[r2SCAN] non-crystalline InGaZnO4, O atom (neighbours Ga at 1.89 Å (which has 4 O), Ga at 1.91 Å (4 O), Zn at 2.08 Å (4 O), Zn at 2.14 Å (4 O); 2.8 Å from the defect) at an O vacancy (charge 0; the missing O was bonded to 2 Ga and 1 Zn; nearest metals Ga at 1.3 Å, Zn at 1.9 Å, Ga at 2.5 Å, Ga at 3.1 Å and Zn at 3.4 Å) (remark: such values missed their lab check; a learned potential made the glass): ¹⁷O NMR quadrupolar coupling parameter C_Q = 4.13 MHz, ηQ = 0.41